First-principles data

According to HSE06 hybrid DFT, interstitial Au (Auᵢ) diffusion in rhombohedral lithium metatantalate (+3 charge state) has a migration barrier for 3D diffusion of 1.86 eV.